{"formula": "interstitial H in amorphous In-Zn oxide (In:Zn = 2:1)", "case": "168-atom sample no. 4", "xc": "HSE06 (relaxed in HSE06)", "remark": "a learned potential made the glass; not checked against measurements; the RPA puts such levels lower in energy", "conduction band minimum minus the (+1/-1) transition level from the lowest formation energy over sites in each charge state (only the hydride included for -1) [eV]": -1.12, "thermodynamic (+1/-1) level measured downwards from the conduction band minimum, with the site optimized separately for each charge state [eV]": -0.89}
{"formula": "alpha-antimony telluride", "case": "B in an interstitial position", "xc": "r2SCAN+rVV10 with HSE06 band edges", "remark": "a lower state may be missing; a charge may not be stable; a further charge may be stable; this method missed its lab check", "lowest stable net charge [e]": -1}
{"formula": "(101) surface of α-cristobalite SiO2 with 4.9 fluorine atoms per square nanometer", "case": "etch step (*O)2SiF2 + HF(g) → (*O)SiF3 + *OH (HF breaking the Si-O back bond; once the site has reacted with 1 HF), 1.63 nm² cell", "xc": "r2SCAN+rVV10", "highest occupied orbital energy of the initial slab on the absolute vacuum scale [eV]": -9.26, "lowest unoccupied level of the slab relative to the vacuum level before reaction [eV]": -2.27, "out-of-plane dipole change per cell at the transition state (relative to the surface before reaction, positive outwards) [e Å]": -0.22}
{"formula": "gas-phase dissociation WCpH2 → WCpH + H", "xc": "ωB97M-V//ωB97X-D3(BJ)", "remark": "not checked against measurements; a ground state's spin is unsure", "dissociation energy at 0 K [eV]": 3.11}